Calculated properties

GaPSc₂ [Cmcm], biaxial ε∥ = +1%, (001) plane / DFT-LDA / volume 18.4 A^3/atom